Calculated properties

| Compound | Space group | System | Theory | Remark | Vacuum work function [eV] |
|---|---|---|---|---|---|
| Rh4Pt5 | - | slab model of the (110) surface, about 12 Å thick ({100} on the underlying cubic axes), with Pd for the outermost Pt | HSE06 | - | 5.07 |
| RhPtGe(110) | F-43m | 8.1 Å film | LDA | - | 5.20 |
| GaSnBi | - | slab model of the (110) surface, about 12 Å thick, with Al for the outermost Ga | PBEsol | - | 4.09 |
| PbSnSe2(11-20) | R-3m | 10.6 Å film | r²SCAN | - | 4.15 |
| YAuAgAl(110) | F-43m | 9.5 Å film | TASK | - | 3.18 |
| VTaCSe2 | - | Br at the Se position (Br_Se) (next to 3 Ta) in a sheet, 5.56% Br | GAM | doubtful | 4.39 |
| Au3Ag4(001) | C2/m | 12.5 Å film | HSE06 | - | 4.38 |
| Cu2P(101) | P4/nmm | 12.2 Å film | mBEEF | - | 4.64 |